Computed values

| Compound | Symmetry | Case | Theory | Defect formation energy [eV] |
|---|---|---|---|---|
| V-Ni-In compound VNi6In | P4/mmm | neutral N interstitial, 32-atom cell, from the pure elements | PET-MAD-S 1.6 (machine-learned potential) | 0.23 |
| ilmenite cadmium metastannate | R-3 | neutral Cd-on-Sn antisite, 40-atom cell, from the pure elements | DFT-r2SCAN | 5.26 |